Mn3Sn [P63/mmc], +2.4% shear strain between [0001] and [1-100] | r2SCAN (remark: doubtful) | energy relative to the unstrained structure 1.811 meV atom⁻¹ | shear stress 1.462 GPa
Y2BiSbO6 [R3, #146] | HSE06 (remark: doubtful) | calculated direct gap Eg,dir 4.649 eV
NaZnP [P-6m2, #187] | PBEsol | ΔHf -0.37 eV per atom
He [Fm-3m], at 4.5 GPa | rVV10 (remark: doubtful: two programs disagree under rVV10) | cell volume per atom 8.2 Å^3/atom